{"formula": "Al-doped 4H-SiC (N_Al = 10^19.95 cm⁻³, T_growth = 2000 °C, anion share = 1)", "xc": "Our DFT code (r2SCAN)", "log₁₀ of the hole density in cm⁻³": 19.32, "acceptor level EA [eV]": 0.160, "log₁₀ of the solute saturation concentration in cm⁻³": 20.47, "supersaturation (μ − μ_sat) [eV]": -0.521}
{"formula": "potassium-doped SnS containing 10 mol% SnSe, with a dopant concentration of 10^18.55 cm⁻³, grown at 400 °C and anion share 0.85", "xc": "Our DFT code (r2SCAN)", "log₁₀ of the hole density in cm⁻³": 19.68, "log10 of the compensating charge density in e/cm³": 12.11}
{"formula": "Ga-doped Ge (10^20.12 cm⁻³) grown at 600 °C", "xc": "HSE (25% exact exchange in Si, 33% in Ge) defect energies in mass action", "log₁₀ of the hole density in cm⁻³": 20.12, "supersaturation (μ − μ_sat) [eV]": -0.202}
{"formula": "oxygen-doped CuI with a dopant concentration of 10^17 cm⁻³, grown at 350 °C with anion share 0.4 and a hydrogen partial pressure of 10^0 bar", "xc": "VASP (PBEsol with hybrid band edges)", "remark": "hydrogen from H2 or its compound with the anion, whichever gives it the lower chemical potential", "log₁₀ of the hole density in cm⁻³": 18.59, "log10 of the compensating charge density in e/cm³": 18.46, "log₁₀ of the solute saturation concentration in cm⁻³": 18.65, "supersaturation (μ − μ_sat) [eV]": -0.240}
{"formula": "GaP doped to 10^18.3 cm⁻³ with beryllium, grown at 1000 °C in 10^−1 bar of hydrogen with the anion chemical potential a fraction 0.6 of the way from the anion-poor to the anion-rich limit, and subsequently annealed at 550 °C", "xc": "VASP (PBEsol)", "log₁₀ of the hole density in cm⁻³": 18.20, "log10 of the compensating charge density in e/cm³": 14.2, "supersaturation (μ − μ_sat) [eV]": -0.940}
{"formula": "MoS2, doped with 10^19 cm⁻³ Nb, grown at 700 °C with anion share 0.7", "xc": "VASP (PBEsol)", "log₁₀ of the hole density in cm⁻³": 18.46, "acceptor level EA [eV]": 0.0980, "log₁₀ of the solute saturation concentration in cm⁻³": 20.64, "supersaturation (μ − μ_sat) [eV]": -0.769}
{"formula": "AlP–InP alloy (47% InP) doped with Be to 10^16.9 cm⁻³, grown at 720 °C, anion share 0.9 and a hydrogen partial pressure of 10^−1 bar, with a post-growth anneal at 550 °C", "xc": "VASP (PBEsol)", "log₁₀ of the hole density in cm⁻³": 16.87, "acceptor level EA [eV]": 0.0587, "supersaturation (μ − μ_sat) [eV]": -0.185}
{"formula": "SnS, doped with 10^18.3 cm⁻³ Na, grown at 350 °C with anion share 1", "xc": "HSE (33% exact exchange) defect energies in mass action", "log₁₀ of the hole density in cm⁻³": 18.53, "supersaturation (μ − μ_sat) [eV]": -0.211}
{"formula": "tantalum-doped WS₂ with a dopant concentration of 10^19 cm⁻³, grown at 525 °C with anion share 0.6 and a hydrogen partial pressure of 10^0 bar", "xc": "VASP (PBEsol with hybrid band edges)", "remark": "hydrogen from H2 or its compound with the anion, whichever gives it the lower chemical potential", "log₁₀ of the hole density in cm⁻³": 17.64, "acceptor level EA [eV]": 0.203, "log10 of the compensating charge density in e/cm³": 12.9, "supersaturation (μ − μ_sat) [eV]": -0.430}
{"formula": "ZnTe grown at 800 °C (anion share 1) with Cu at a doping level of 10^17.25 cm⁻³", "xc": "Our DFT code (r2SCAN)", "log₁₀ of the hole density in cm⁻³": 19.04, "log10 of the compensating charge density in e/cm³": 13.13, "log₁₀ of the solute saturation concentration in cm⁻³": 20.49, "supersaturation (μ − μ_sat) [eV]": -1.08}
{"formula": "Ga-doped Si (10^19.8 cm⁻³) grown at 650 °C", "xc": "VASP (PBEsol with hybrid band edges)", "log₁₀ of the hole density in cm⁻³": 19.80, "supersaturation (μ − μ_sat) [eV]": 0.403}
{"formula": "AlAs–AlSb alloy (40% AlSb) doped with Mg to 10^18 cm⁻³, grown at 520 °C, anion share 0.5 and a hydrogen partial pressure of 10^−3 bar, with a post-growth anneal at 350 °C", "xc": "Our DFT code (r2SCAN)", "log₁₀ of the hole density in cm⁻³": 17.86, "acceptor level EA [eV]": 0.0500, "supersaturation (μ − μ_sat) [eV]": -0.0405}
{"formula": "zinc-doped GaAs containing 47 mol% AlAs, with a dopant concentration of 10^18.4 cm⁻³, grown at 900 °C and anion share 0.55", "xc": "Our DFT code (r2SCAN)", "log₁₀ of the hole density in cm⁻³": 18.17, "acceptor level EA [eV]": 0.0512, "supersaturation (μ − μ_sat) [eV]": -0.960}
{"formula": "GaSb, doped with 10^19.65 cm⁻³ Zn, grown at 700 °C with anion share 0.73", "xc": "Our DFT code (r2SCAN)", "log₁₀ of the hole density in cm⁻³": 19.65, "acceptor level EA [eV]": 0.0106, "supersaturation (μ − μ_sat) [eV]": -0.744}
{"formula": "GaSb, doped with 10^19.7 cm⁻³ Zn, grown at 700 °C with anion share 0.5 and 10^−2.5 bar of hydrogen, annealed at 375 °C", "xc": "Our DFT code (r2SCAN)", "log₁₀ of the hole density in cm⁻³": 19.71, "log10 of the compensating charge density in e/cm³": 13.06, "log₁₀ of the solute saturation concentration in cm⁻³": 20.72, "supersaturation (μ − μ_sat) [eV]": -0.633}
{"formula": "SnSe grown at 500 °C (anion share 1) with Na at a doping level of 10^19.5 cm⁻³", "xc": "Our DFT code (r2SCAN)", "log₁₀ of the hole density in cm⁻³": 20.04, "log10 of the compensating charge density in e/cm³": 14.08, "log₁₀ of the solute saturation concentration in cm⁻³": 20.38, "supersaturation (μ − μ_sat) [eV]": -0.228}
{"formula": "AlSb, doped with 10^20.7 cm⁻³ Ge, grown at 900 °C with anion share 0", "xc": "HSE (33% exact exchange) defect energies in mass action", "log₁₀ of the hole density in cm⁻³": 20.28, "supersaturation (μ − μ_sat) [eV]": 0.238}
{"formula": "CuGaO₂ with Mg impurities at 10^20.65 cm⁻³, obtained under growth conditions of T = 1100 °C, anion share 0.8 and Cu share 1", "xc": "Our DFT code (r2SCAN)", "log₁₀ of the hole density in cm⁻³": 20.27, "log10 of the compensating charge density in e/cm³": 15.92, "supersaturation (μ − μ_sat) [eV]": -0.544}
{"formula": "InSe grown at 570 °C (anion share 1) with Cd at a doping level of 10^17.1 cm⁻³", "xc": "HSE06 defect energies in mass action", "log₁₀ of the hole density in cm⁻³": 16.67, "log10 of the compensating charge density in e/cm³": 15.11, "log₁₀ of the solute saturation concentration in cm⁻³": 16.43, "supersaturation (μ − μ_sat) [eV]": 0.165}
{"formula": "4H-SiC with aluminum and germanium doping concentrations of 10^19.5 and 10^20 cm^-3, respectively, grown at 1600 °C and anion share 0.7", "xc": "Our DFT code (r2SCAN)", "log₁₀ of the hole density in cm⁻³": 18.75, "log10 of the compensating charge density in e/cm³": 14, "supersaturation (μ − μ_sat) [eV]": -0.0184}
{"formula": "B-doped Si (10^18.7 cm⁻³) grown at 450 °C", "xc": "VASP (PBEsol with hybrid band edges)", "log₁₀ of the hole density in cm⁻³": 18.70, "acceptor level EA [eV]": 0.0274, "supersaturation (μ − μ_sat) [eV]": 0.320}
{"formula": "GaAs, doped with 10^20 cm⁻³ Be, grown at 900 °C with anion share 0.6 and 10^−1 bar of hydrogen, annealed at 400 °C", "xc": "VASP (PBEsol)", "log₁₀ of the hole density in cm⁻³": 20.00, "acceptor level EA [eV]": 0.0202, "supersaturation (μ − μ_sat) [eV]": -0.536}
{"formula": "zinc-doped GaP containing 20 mol% GaAs, with a dopant concentration of 10^19.3 cm⁻³, grown at 1000 °C and anion share 0.48", "xc": "VASP (PBEsol with hybrid band edges)", "log₁₀ of the hole density in cm⁻³": 19.28, "acceptor level EA [eV]": 0.0405, "supersaturation (μ − μ_sat) [eV]": -0.240}
{"formula": "GaAs grown at 650 °C (anion share 0.5) with Zn at a doping level of 10^18 cm⁻³", "xc": "Our DFT code (r2SCAN)", "log₁₀ of the hole density in cm⁻³": 17.94, "supersaturation (μ − μ_sat) [eV]": -0.955}